Simulation summary

We ran DD-PBE0 on HSE06 geometries on the N$_{\mathrm{O}}$–Na$_{\mathrm{i}}$ pair in low quartz (silicon(IV) oxide) (charge +1, spin 1/2, about C1 symmetry, nucleus: Si with 3 O at 1.60 to 1.61 Å and 1 N at 1.73 Å, 1.73 Å from the atom with the most spin) (remark: the isotropic part lacks core polarization) and found that its isotropic ²⁹Si hyperfine parameter A$_{iso}$ is 38.4 MHz and its anisotropic HF interaction constant b for ²⁹Si (defined by A∥ = a + 2b) is -0.72 MHz.